Computed values

rev-vdW-DF2 predicts that an ordered monolayer of the thiol C11H24S (R-SH → RS* + ½ H2, R = undecyl) on (111) face of bare gold (molecular coverage 5.49 nm⁻², 2 per periodic cell) (remark: this kind of calculation missed its lab check; without the metal adatoms that real thiolates bind; without the herringbone reconstruction) has a film thickness from the topmost atom of the uncoated substrate to the topmost atom of the monolayer, ignoring hydrogen of 14.5 Å.